Compound  System  Theory  Remark  ΔV$_{vac}$ relative to the unmodified surface, referenced to the bulk-like potential in the slab interior [eV]
rearranged F-containing amorphous HfO$_2$ after adsorption of 3.3 HF/nm²  1.20 nm² slab cell  rev-vdW-DF2//r²SCAN+rVV10  a rebuilt layer, which a real surface needn't reach; one patch of a glass that a learned potential made  -0.44